Calculated properties

Task: estimate the r2SCAN result for ordered Cs1.5Rb0.5GeCl3Br (Amm2) (remark: doubtful: the cell and its end members may not have kept one structure).
Answer: energy of mixing from Cs2GeCl3Br and Rb2GeCl3Br in the I4mm structure -0.726 meV/atom